Calculated properties

Sc(OH)Br$_2$·5H$_2$O in P$\bar{1}$ by r2SCAN+rVV10 -> dE_g/dP 13.6 meV/GPa, calculated dE_g/d ln V -0.25 eV, calculated volume deformation potential of the minimum direct band gap -0.17 eV, hydrostatic bulk modulus 18.7 GPa
MgPt6Zn8 in R-3 by DFT (r2SCAN) -> electric field gradient (EFG) V$_{zz}$ at magnesium nuclei 2.54 ×10²¹ V/m², EFG asymmetry parameter η at the Mg site 0.00, absolute value of the nuclear quadrupole coupling constant of magnesium 12.2 MHz, highest ν$_{NQR}$(Mg) 3.67 MHz